r²SCAN+rVV10 run on hydroxylated α-cristobalite SiO₂(101) (single silanols, 4.9 OH/nm²), band of the rock of CH3 bonded to Si (the highest in wavenumber of 3 such; 3 modes per cell) at the reacting site before the step O-SiMe3* + WF6 → O-WF5* + SiMe3F (earlier: SiMe3(NMe2) binds at O-H and loses NMe2 as HNMe2), A_cell = 1.6 nm² finished: proportion of the band due to the named motion = 68 %